Computed values

compound; case; theory; remark; result
reaction AlH(CH3)2* → AlH(CH3)* + CH3* on Al-terminated γ-TiAl(110) precovered with 7.3 I per nm²; A = 1.37 nm²; harmonic transition-state theory on r2SCAN+rVV10//rev-vdW-DF2; "the same calculation in rev-vdW-DF2 missed its lab check on clean surfaces' barriers; the layer has a lower arrangement that the search missed; the barrier may be too high, as the path starts above the reactants' lowest state; the surface itself rearranges; counts from the reactant's rearranged layer; the top may be too high, as its layer is in a higher form than the reactant's; the search may have missed a lower arrangement of the layer; may include a further rebuilding of the surface; any barrier to entering the layer is left out; no saddle was found on the path; the slab's lower magnetic state isn't used"; log10(reaction probability per collision from the gas) at 300 °C, site blocking by the layer ignored -4.2
the reaction CH3CH(CH3)OH* → CH3CH(CH3)O* + H* on Ru(0001) precovered with 2.9 CH2CHCH2 per nm²; 1.02 nm² cell; harmonic transition-state theory on optB88-vdW//rev-vdW-DF2; "the same calculation in rev-vdW-DF2 missed its lab check on clean surfaces' barriers; any barrier to entering the layer is left out; may be too fast, as any rise to the separated fragments isn't counted"; log10(reaction probability per collision from the gas) at 300 °C, site blocking by the layer ignored -0.3
reaction Ir(EtCp)(cod)* → Ir(EtCp)* + cod* on Ir(111) precovered with 1.2 (EtCp) per nm²; 1.61 nm² cell, cod: 1,5-cyclooctadiene; harmonic transition-state theory on RPBE//rev-vdW-DF2; "a lower path, on which other bonds change too, may exist; DFT didn't follow the whole path; may be too fast, as any rise to the separated fragments isn't counted"; log10(reaction probability per collision from the gas) at 300 °C, site blocking by the layer ignored -33.2
decomposition of WO2Cl2* to WOCl2* + O* over silicon-terminated tetragonal WSi2(112) with preadsorbed hydrogen (7.2 atoms/nm²); A = 1.24 nm²; harmonic transition-state theory on optB88-vdW//rev-vdW-DF2; "the same calculation in rev-vdW-DF2 missed its lab check on clean surfaces' barriers; may be too fast, as any rise to the separated fragments isn't counted"; log10(reaction probability per collision from the gas) at 300 °C, site blocking by the layer ignored 0.0
the reaction Mo((CH3)3CN)2(N(CH3)2)2* → Mo((CH3)3CN)(N(CH3)2)2* + (CH3)3CN* on Mo(321) precovered with 5.4 Si per nm²; 1.67 nm² cell; harmonic transition-state theory on RPBE//rev-vdW-DF2; may be too fast, as any rise to the separated fragments isn't counted; log10 of the reactive sticking probability at 300 °C -27.0
the reaction Si2H6* → 2 SiH3* on Si-terminated Mo3Si(110) precovered with 7.4 Br per nm²; 1.35 nm² cell; harmonic transition-state theory on RPBE//rev-vdW-DF2; "the saddle has no imaginary mode on a rigid slab; the layer rearranges into a higher form than its reference, and a lower one may exist; the saddle is mainly another motion than the bond's breaking"; log10(reaction probability per collision from the gas) at 300 °C, site blocking by the layer ignored -47.9
the reaction SiH3N(CH3)2* → N(CH3)2* + SiH3* on Si-terminated NbSi2(10-12) precovered with 13.7 Si per nm²; 1.53 nm² cell; harmonic transition-state theory on optB88-vdW//rev-vdW-DF2; "the same calculation in rev-vdW-DF2 missed its lab check on clean surfaces' barriers; the layer has a lower arrangement that the search missed; the surface itself rearranges"; log10 of the reactive sticking probability at 300 °C -2.0
dissociation of adsorbed AlCl3 into adsorbed AlCl2 and Cl on Al/Ir-terminated IrAl(110) with 3.9 preadsorbed Al atoms per nm²; A = 1.02 nm²; harmonic transition-state theory on rev-vdW-DF2; "this method missed its lab check on clean surfaces' barriers; may be too fast, as any rise to the separated fragments isn't counted"; log10 of the reactive sticking probability at 300 °C 0.0
the reaction SiH2Cl2* → SiH2Cl* + Cl* on Si-terminated PtSi(011) (axes b < a < c) precovered with 17.7 Pt per nm²; 1.58 nm² cell; harmonic transition-state theory on r2SCAN+rVV10//rev-vdW-DF2; "the same calculation in rev-vdW-DF2 missed its lab check on clean surfaces' barriers; the path may rise further; only an estimate, as no saddle converged; further bonds break past the saddle"; log10 of the reactive sticking probability at 300 °C 0.0
reaction Si2H6* → 2 SiH3* on Si-terminated IrSi(011) (axes b < a < c) precovered with 2.5 CH2CHCH2 per nm²; A = 1.57 nm²; harmonic transition-state theory on rev-vdW-DF2; "this method missed its lab check on clean surfaces' barriers; the path may rise further; any barrier to entering the layer is left out; only an estimate, as no saddle converged"; log10(reaction probability per collision from the gas) at 300 °C, site blocking by the layer ignored -3.6
reaction Al(N(CH3)2)3* → Al(N(CH3)2)2* + N(CH3)2* on Al/Ni-terminated NiAl(110) precovered with 3.0 (EtCp) per nm²; A = 1.64 nm²; harmonic transition-state theory on optB88-vdW//rev-vdW-DF2; "the same calculation in rev-vdW-DF2 missed its lab check on clean surfaces' barriers; the layer rearranges into a higher form than its reference, and a lower one may exist; may be too fast, as any rise to the separated fragments isn't counted"; log10(reaction probability per collision from the gas) at 300 °C, site blocking by the layer ignored -17.7
SiH3CH3* → CH3* + SiH3* on Si-terminated NiSi2(111) with 5.2 CH2CHCH2 nm⁻² preadsorbed; A = 1.15 nm²; harmonic transition-state theory on RPBE//rev-vdW-DF2; "the layer has a lower arrangement that the search missed; the barrier may be too high, as the path starts above the reactants' lowest state; the layer rearranges into a higher form than its reference, and a lower one may exist; the search may have missed a lower arrangement of the layer"; log10(reaction probability per collision from the gas) at 300 °C, site blocking by the layer ignored -41.8
SiH3N(CH3)2* → N(CH3)2* + SiH3* step on a mixed Ni/Si-terminated NiSi(111) slab carrying 1.9 co-adsorbed acac per nm²; 1.54 nm² cell, acac: acetylacetonate; harmonic transition-state theory on r2SCAN+rVV10//rev-vdW-DF2; "the same calculation in rev-vdW-DF2 missed its lab check on clean surfaces' barriers; no saddle, and the path may rise further; may be too fast, as any rise to the separated fragments isn't counted"; log10(reaction probability per collision from the gas) at 300 °C, site blocking by the layer ignored -6.6
reaction Ti(N(CH3)2)2Cl2* → Ti(N(CH3)2)2Cl* + Cl* on Al-terminated Al3Ti(110) precovered with 8.6 C per nm²; A = 1.4 nm²; harmonic transition-state theory on rev-vdW-DF2; "this method missed its lab check on clean surfaces' barriers; the layer has a lower arrangement that the search missed; the barrier may be too high, as the path starts above the reactants' lowest state; the surface itself rearranges; counts from the reactant's rearranged layer; may include a further rebuilding of the surface; the barrier may be too low, as DFT didn't follow the whole path"; log10(reaction probability per collision from the gas) at 300 °C, site blocking by the layer ignored 0.0
loss of one N(CH3)2 ligand from Al(N(CH3)2)2(Cp)* to give Al(N(CH3)2)(Cp)* and N(CH3)2* on the Al/Ru termination of RuAl(110); -; harmonic transition-state theory on rev-vdW-DF2; this method missed its lab check on barriers; log10 of the reactive sticking probability at 300 °C 0.0
CH3OH* → CH3O* + H* on acac-precovered Rh(111) (1.9 acac/nm²); 1.57 nm² cell, acac: acetylacetonate; harmonic transition-state theory on rev-vdW-DF2; "this method missed its lab check on clean surfaces' barriers; the barrier may be too high, as the path starts above the reactants' lowest state; any barrier to entering the layer is left out"; log10(reaction probability per collision from the gas) at 300 °C, site blocking by the layer ignored -3.4
surface step SiH3CH3* → CH3* + SiH3* on Si-terminated C54-TiSi2(111) with a preadsorbed Cl coverage of 10.3 nm⁻²; A = 1.36 nm²; harmonic transition-state theory on r2SCAN+rVV10//rev-vdW-DF2; "the same calculation in rev-vdW-DF2 missed its lab check on clean surfaces' barriers; the layer has a lower arrangement that the search missed; the barrier may be too high, as the path starts above the reactants' lowest state; the surface itself rearranges; counts from the reactant's rearranged layer; the top may be too high, as its layer is in a higher form than the reactant's; may include a further rebuilding of the surface"; log10(reaction probability per collision from the gas) at 300 °C, site blocking by the layer ignored -28.3
the reaction Si3H8* → SiH3SiHSiH3* + H* on Si-terminated MnP-type RhSi(011) (axes b < a < c) precovered with 4.4 CH2CHCH2 per nm²; 1.58 nm² cell; harmonic transition-state theory on RPBE//rev-vdW-DF2; "the saddle has no imaginary mode on a rigid slab; the barrier may be too low, as DFT didn't follow the whole path"; log10(reaction probability per collision from the gas) at 300 °C, site blocking by the layer ignored -28.7
the reaction SiI3N(CH3)2* → N(CH3)2* + SiI3* on Si-terminated hexagonal MoSi2(10-11); -; harmonic transition-state theory on RPBE//rev-vdW-DF2; -; log10 of the reactive sticking probability at 300 °C -22.9
reaction CO* → C* + O* on Al/Co-terminated CoAl(110) precovered with 6.6 AlCl per nm²; A = 0.91 nm²; harmonic transition-state theory on optB88-vdW//rev-vdW-DF2; "the same calculation in rev-vdW-DF2 missed its lab check on clean surfaces' barriers; any barrier to entering the layer is left out"; log10(reaction probability per collision from the gas) at 300 °C, site blocking by the layer ignored -4.2
the reaction AlCl3* → AlCl2* + Cl* on Al/Sc-terminated Al3Sc(111) precovered with 5.2 I per nm²; 1.16 nm² cell; harmonic transition-state theory on r2SCAN+rVV10//rev-vdW-DF2; "the same calculation in rev-vdW-DF2 missed its lab check on clean surfaces' barriers; the saddle has no imaginary mode on a rigid slab; the layer rearranges into a higher form than its reference, and a lower one may exist; any barrier to entering the layer is left out; may be too fast, as any rise to the separated fragments isn't counted"; log10(reaction probability per collision from the gas) at 300 °C, site blocking by the layer ignored 0.0
the reaction Si3H8* → SiH3SiHSiH3* + H* on Co/Si-terminated CoSi(100) precovered with 3.2 Me-amd per nm²; 1.56 nm² cell, Me-amd: N,N'-dimethylacetamidinate; harmonic transition-state theory on r2SCAN+rVV10//rev-vdW-DF2; "the same calculation in rev-vdW-DF2 missed its lab check on clean surfaces' barriers; the layer has a lower arrangement that the search missed; the barrier may be far too high, as the path may not begin at the reactant's lowest pose; the slab's lower magnetic state isn't used"; log10(reaction probability per collision from the gas) at 300 °C, site blocking by the layer ignored -4.5
the reaction SiH3N(CH3)2* → SiH2N(CH3)2* + H* on Si-terminated CoSi2(111) precovered with 3.6 N(CH3)2 per nm²; 1.12 nm² cell; harmonic transition-state theory on RPBE//rev-vdW-DF2; may be too fast, as any rise to the separated fragments isn't counted; log10(reaction probability per collision from the gas) at 300 °C, site blocking by the layer ignored -18.5
the reaction Si3H8* → SiH3SiH2* + SiH3* on Si-terminated TaSi2(10-12) precovered with 7.9 CH3O per nm²; 1.53 nm² cell; harmonic transition-state theory on RPBE//rev-vdW-DF2; "the layer has a lower arrangement that the search missed; the surface itself rearranges; counts from the reactant's rearranged layer; the top may be too high, as its layer is in a higher form than the reactant's; the search may have missed a lower arrangement of the layer; may include a further rebuilding of the surface; getting through the layer probably has a higher barrier; only an estimate, as no saddle converged"; log10(reaction probability per collision from the gas) at 300 °C, site blocking by the layer ignored -33.7